DFT results

At the r²SCAN level, ScHfCu$_{2}$ in Fm$\bar{3}$m shows a net spin moment of 0.0 μ_B/atom. According to r²SCAN, NaPaO3 in Im-3 has a calculated energy gap of 3.4 eV. At the HSEsol level, K$_{2}$AuSb in Cmcm shows a calculated direct band gap of 1.50 eV, a ρ of 4.98 g/cc and an energy above the convex hull of competing phases of -40 meV per atom. At the r²SCAN level, melilite-type Na$_{2}$ZnV$_{2}$O$_{7}$ shows a volume of 14 Å³/atom. According to r²SCAN, Sr$_{2}$PtN$_{2}$ in I4/mmm has a ΔH$_{f}$ of -0.8 eV atom⁻¹. According to PBE, RbCr$_{2}$BrCl$_{4}$ in P4/mmm has a maximum atomic magnetic moment μ$_{max}$ of 2.91 Bohr magnetons, a magnetization of 0.00 T and an energy advantage of parallel spin alignment over the best alternative arrangement of -333.2 meV per magnetic atom. According to PBE, Pd$_{8}$Se in Cmmm has a volume of 16 Å³/atom. According to PBE, RbSnBi in P63mc (no spin) has a ΔH$_{f}$ of -0.3 eV atom⁻¹. At the r²SCAN level, CsZnPO$_{4}$ in P$\bar{3}$ shows a ΔH$_{f}$ of -2.3 eV atom⁻¹. According to r²SCAN, CuZnO$_{2}$ in P4$_{2}$/mmc has a volume of 11 Å³/atom. According to r²SCAN+rVV10, PdF$_{4}$ in Cmmm has a ΔH$_{f}$ of -1.3 eV atom⁻¹. At the r²SCAN level, CsK$_{2}$YF$_{6}$ in F$\bar{4}$3m shows a net spin moment of 0.0 μ_B/atom. At the r²SCAN+rVV10 level, RbNaTi2O5 in Cm shows a ρ of 3.43 g/cc, an energy above the convex hull of competing phases of 69 meV per atom and an E$_{coh}$ of 5.78 eV atom⁻¹. At the r²SCAN+U level, Li$_{4}$Fe$_{3}$MoO$_{8}$ in C222 shows a volume of 9 Å³/atom. At the r²SCAN+U level, Ca$_{2}$ThMoO$_{6}$ in P2$_{1}$ shows a volume of 14 Å³/atom. At the HSE06 level, Mg$_{3}$Zn$_{3}$N$_{4}$ in P3m1 shows a volume of 12 Å³/atom. At the r²SCAN level, GeMo$_{2}$Si$_{3}$N$_{8}$ in Pm shows a ΔH$_{f}$ of -0.9 eV atom⁻¹. According to r²SCAN, KCoCrF$_{6}$ in I$\bar{4}$m2 has a volume of 14 Å³/atom. At the r²SCAN level, BeCl$_{2}$ in I2$_{1}$3 shows a net spin moment of 0.0 μ_B/atom. According to PBE against the same mixture, SrAlO(BO3) in P212121 (compare: mixture) has a PBE energy relative to the mixture of competing phases of 17 meV per atom. According to r²SCAN+U+rVV10, marokite (CaMn$_{2}$O$_{4}$) has a ρ of 4.70 g/cc and an energy above the convex hull of competing phases of -52 meV per atom. In the lab, it shows a density of 4.64 g/cm³ (marokite, single crystal). According to PBE, Hf$_{2}$GeO$_{6}$ in C2/c has a calculated direct band gap of 3.12 eV. According to r²SCAN, RuPSe in P2$_{1}$/c has a volume of 17 Å³/atom. At the r²SCAN+U level, Na$_{2}$FeInO$_{4}$ in P2/m shows a ρ of 5.06 g/cc and an energy above the convex hull of competing phases of 26 meV per atom. According to r²SCAN+U, KBaCoF6 in R-3m has a ΔH$_{f}$ of -3.1 eV atom⁻¹. At the r²SCAN level, BaMnO$_{2}$ in P4$_{1}$2$_{1}$2 shows a net spin moment of 0.0 μ_B/atom. At the r²SCAN with spin-orbit coupling in second variation level, MnReF$_{6}$ in R$\bar{3}$ shows an orbital magnetic moment of the most magnetic atom (r2SCAN) of 0.005 Bohr magnetons. At the r²SCAN level, BaAg$_{2}$As$_{2}$ in I4/mmm shows a ΔH$_{f}$ of -0.6 eV atom⁻¹. At the r²SCAN+rVV10 level, W$_{3}$Se$_{2}$Br$_{12}$ in C2/m shows a ΔH$_{f}$ of -0.5 eV atom⁻¹. At the r²SCAN level, Ba$_{3}$Sm$_{4}$O$_{9}$ in R3 shows a ΔH$_{f}$ of -3.3 eV atom⁻¹. At the r²SCAN level, CsIO$_{4}$ in I4$_{1}$/amd shows a ΔH$_{f}$ of -0.7 eV atom⁻¹. At the r²SCAN level, LuHf$_{2}$N$_{2}$ in P$\bar{3}$m1 shows a net spin moment of 0.1 μ_B/atom.